First-principles data

HfZrO4 (P-1), As on Zr's site, an ordered alloy / r²SCAN / distance from the As atom to its nearest neighbour, O (charge +1) 1.82 Å / displacement of the As atom from the lattice site (charge +1) 0.26 Å / distance from the As atom to its nearest neighbour, O (charge -1) 1.85 Å / displacement of the As atom from the lattice site (charge -1) 0.35 Å